First-principles data

formula, case, theory, remark, indium-115 quadrupolar coupling C_Q [MHz], EFG asymmetry parameter η
amorphous In-Zn oxide (In:Zn = 5:1), "In atom (bonded to 6 O; 2.57 Å from the defect) at an O vacancy (charge +2; the missing O was bonded to 4 In; nearest metals In at 2.4 Å, In at 2.4 Å, In at 2.5 Å, In at 2.6 Å and Zn at 3.7 Å)", r2SCAN meta-GGA, "such values missed their lab check, which had only other elements; a learned potential made the glass", -158, 0.85